| Formula | System | Theory | Surface energy γ [J/m²] |
|---|---|---|---|
| B2 ruthenium monosilicide | (110) facet, 8.3 Å film | PBE | 1.65 |